The (11-20) surface plane of CaHfO2F2 (R3m, No. 160) (5.5 Å film) was studied in HSE06@PBE, where its theoretical bandgap equals 6.18 eV.

SnGeTi2O8 (Pmmm) was studied in r2SCAN, where its directionally averaged hole effective mass (harmonic mean) equals 1.655 m₀, its VRH shear modulus G equals 117.6 GPa, its VRH-averaged elastic modulus E equals 301.3 GPa and its highest phonon frequency at q = 0 for the cell used in the calculation equals 837.6 cm-1.